| Crystal | Symmetry | Case | Functional | Remark | Result |
|---|---|---|---|---|---|
| ZnGaInO$_4$ | No. 10 | nitrogen–lithium defect pair ($\mathrm{N_{O}}$–$\mathrm{Li_{Zn}}$), Ga and Zn ordered in rows, charge +3, spin 1/2, on the O site with 2 Ga and 2 Zn at a mean 1.99 Å, about C1 symmetry, nucleus: O with 1 N at 1.32 Å and 2 In at 2.22 to 2.46 Å, 1.32 Å from the atom with the most spin | HSE06 | - | isotropic ¹⁷O hyperfine coupling a -22.1 MHz; axial ¹⁷O hyperfine coupling b (A∥ = a + 2b) -35.3 MHz; quadrupole coupling eQVzz/h of ¹⁷O -11.1 MHz; field-gradient asymmetry η 0.33; net spin on the atom (in its Voronoi cell) 0.193 electrons; net s spin on the atom (in its PAW sphere) 0.003 electrons |
| anatase TiO$_2$ | - | vacancy–vacancy defect pair ($\mathrm{V_{Ti}}$–$\mathrm{V_{O}}$), charge -1, spin 1/2, about Cs symmetry, nucleus: O with 3 Ti at 1.94 to 1.98 Å, 2.65 Å from the atom with the most spin, mean of 2 alike | PBEsol on HSE06 geometries | this charge is never the stable one | isotropic ¹⁷O hyperfine coupling a -9.01 MHz; axial ¹⁷O hyperfine coupling b (A∥ = a + 2b) -10.9 MHz; quadrupole coupling eQVzz/h of ¹⁷O -1.08 MHz; net spin on the atom (in its Voronoi cell) 0.069 electrons |
| monoclinic HfO2 | P21/c | Mo on Hf's site, charge -2, spin 1, about C1 symmetry, nucleus: O with 3 Hf at 2.08 to 2.23 Å and 1 Mo at 2.29 Å, 2.29 Å from the atom with the most spin | r2SCAN on HSE06 geometries | this charge is never the stable one; in a test radical the isotropic part was over 25% off the all-electron value | isotropic ¹⁷O hyperfine coupling a -7.30 MHz; axial ¹⁷O hyperfine coupling b (A∥ = a + 2b) -2.14 MHz |
| β-Ga$_2$O$_3$ | - | gallium self-interstitial, charge +2, spin 1/2, about Cs symmetry, nucleus: O with 3 Ga at 1.85 to 1.98 Å, 2.94 Å from the atom with the most spin, mean of 2 alike | HSE06 | this charge is never the stable one | isotropic ¹⁷O hyperfine coupling a -88.4 MHz; axial ¹⁷O hyperfine coupling b (A∥ = a + 2b) -13.2 MHz; quadrupole coupling eQVzz/h of ¹⁷O 5.90 MHz; field-gradient asymmetry η 0.29; net spin on the atom (in its Voronoi cell) 0.086 electrons; net s spin on the atom (in its PAW sphere) 0.010 electrons |
| alpha-Al$_2$O$_3$ | - | phosphorus at the aluminum position, charge -1, spin 1/2, about C3 symmetry, nucleus: O with 4 Al at 1.87 to 1.98 Å, 2.9 Å from the atom with the most spin, mean of 3 alike | PBEsol on HSE06 geometries | - | isotropic ¹⁷O hyperfine coupling a -15.3 MHz; axial ¹⁷O hyperfine coupling b (A∥ = a + 2b) -3.12 MHz; quadrupole coupling eQVzz/h of ¹⁷O 2.15 MHz; net spin on the atom (in its Voronoi cell) 0.030 electrons |
| α-quartz SiO2 | P3221 | Sn on Si's site next to a vacancy of O, charge +1, spin 1/2, about C1 symmetry, nucleus: O with 2 Si at 1.62 to 1.63 Å, 3.35 Å from the atom with the most spin | HSE06 | this charge is never the stable one | isotropic ¹⁷O hyperfine coupling a -6.23 MHz; axial ¹⁷O hyperfine coupling b (A∥ = a + 2b) -1.35 MHz; quadrupole coupling eQVzz/h of ¹⁷O -5.27 MHz; field-gradient asymmetry η 0.37; net spin on the atom (in its Voronoi cell) 0.015 electrons; net s spin on the atom (in its PAW sphere) 0.001 electrons |
| HfSiO4 | I41/amd | P on Si's site, charge -2, spin 1/2, about C1 symmetry, nucleus: O with 1 Si at 1.66 Å and 2 Hf at 2.06 to 2.30 Å, 2.88 Å from the atom with the most spin | HSE06 | this charge is never the stable one | isotropic ¹⁷O hyperfine coupling a -13.7 MHz; axial ¹⁷O hyperfine coupling b (A∥ = a + 2b) -2.00 MHz; quadrupole coupling eQVzz/h of ¹⁷O 3.24 MHz; field-gradient asymmetry η 0.82; net spin on the atom (in its Voronoi cell) 0.016 electrons; net s spin on the atom (in its PAW sphere) 0.001 electrons |
| hexagonal La$_2$O$_3$ | - | oxygen vacancy, charge -1, spin 1/2, on the O site with 6 La at a mean 2.73 Å, about C3v symmetry, nucleus: O with 4 La at 2.35 to 2.45 Å, 4.63 Å from the atom with the most spin, mean of 3 alike | r2SCAN on HSE06 geometries | this charge is never the stable one; the defect's images may have set the spin's place; in a test radical the isotropic part was over 25% off the all-electron value | isotropic ¹⁷O hyperfine coupling a -1.71 MHz; axial ¹⁷O hyperfine coupling b (A∥ = a + 2b) -0.20 MHz |
| wurtzite ZnO | No. 186 | vacancy–indium defect pair ($\mathrm{V_{Zn}}$–$\mathrm{In_{Zn}}$), charge +1, spin 1, about Cs symmetry, nucleus: O with 4 Zn at 1.96 to 1.98 Å, 3.02 Å from the atom with the most spin, mean of 2 alike | r2SCAN on HSE06 geometries | in a test radical the isotropic part was over 25% off the all-electron value | isotropic ¹⁷O hyperfine coupling a -2.14 MHz; axial ¹⁷O hyperfine coupling b (A∥ = a + 2b) -3.47 MHz |
| HfZrO4 | Pc | interstitial O, polar orthorhombic phase, Hf and Zr in alternate (001) planes, charge -1, spin 1/2, about C1 symmetry, nucleus: O with 1 Zr at 2.05 Å and 2 Hf at 2.05 to 2.19 Å, 2.37 Å from the atom with the most spin | HSE06 | this charge is never the stable one | isotropic ¹⁷O hyperfine coupling a -4.53 MHz; axial ¹⁷O hyperfine coupling b (A∥ = a + 2b) -3.33 MHz; quadrupole coupling eQVzz/h of ¹⁷O 1.14 MHz; field-gradient asymmetry η 0.68; net spin on the atom (in its Voronoi cell) 0.017 electrons; net s spin on the atom (in its PAW sphere) 0.001 electrons |
| α-quartz GeO$_2$ | No. 152 | vacancy–vacancy defect pair ($\mathrm{V_{O}}$–$\mathrm{V_{O}}$), charge -1, spin 1/2, about C2 symmetry, nucleus: O with 2 Ge at 1.73 to 1.75 Å, 3.57 Å from the atom with the most spin, mean of 2 alike | PBEsol on HSE06 geometries | - | isotropic ¹⁷O hyperfine coupling a -9.50 MHz; axial ¹⁷O hyperfine coupling b (A∥ = a + 2b) -0.16 MHz; quadrupole coupling eQVzz/h of ¹⁷O -7.40 MHz; net spin on the atom (in its Voronoi cell) 0.005 electrons |